First-principles data

## CrMo4W4 (No. 69)
r2SCAN results
W 5d PDOS per atom integrated over occupied states: 4.9
centre of gravity of the occupied W 5d states with respect to the Fermi energy: -3.11 eV
Mo 4d PDOS per atom integrated over occupied states: 5.2
centre of gravity of the occupied Mo 4d states with respect to the Fermi energy: -3.07 eV
Cr 3d PDOS per atom integrated over occupied states: 5.1
centre of gravity of the occupied Cr 3d states with respect to the Fermi energy: -2.26 eV